First-principles data

alpha-quartz SiO2 (P3221), As on Si's site next to Mg on Si's site, charge 0, spin 1/2, about C1 symmetry, nucleus: O with 2 Si at 1.61 to 1.63 Å, 5.03 Å from the atom with the most spin; DD-PBE0 on HSE06 geometries (remark: HSE06, which gave the structure, may spread the hole too far); isotropic part of the ¹⁷O hyperfine tensor -3.15 MHz; ¹⁷O anisotropic HFCC A_aniso (A∥ = A_iso + 2A_aniso) -2.61 MHz; ¹⁷O quadrupole coupling constant -5.45 MHz; net unpaired spin inside the atomic Voronoi polyhedron 0.013 electrons